Calculated properties

Ni (nickel) in Fm-3m, (001) facet, 5.2 Å film by PBE (remark: doubtful: it includes the strain energy of another functional's geometry) → surface formation energy 2.26 J/m²; vs experiment: Ni (Fm-3m): mean surface energy = 2.28 J/m² (crystal-vapor)
Sr2NI in R-3m, (11-20) surface, 4.0 Å film by PBEsol → surface formation energy 0.37 J/m²
LuY2Ni3Sb3 in P3m1, (11-20) facet, 6.7 Å film by PBE → surface formation energy 1.26 J/m²
GaAl4P5 in R3m, (11-20) surface, 5.8 Å film by PBEsol → surface formation energy 1.03 J/m²
hcp iridium, (0001) facet, 20.0 Å film by MEAM (force field) → surface formation energy 2.75 J/m²
ordered In0.25Ga0.5Al0.25P in Cm, (010) facet, 7.8 Å film by PET-OMat-S (machine-learned potential) → surface formation energy 0.62 J/m²
ordered Sn0.5Si0.5O2 in Cmmm, (010) facet, 9.7 Å film by WC → surface formation energy 1.37 J/m²
Ca2SnO4 (calcium orthostannate) in Pbam, (010) facet, 14.5 Å film by PET-MAD-S 1.6 (machine-learned potential) → surface formation energy 1.46 J/m²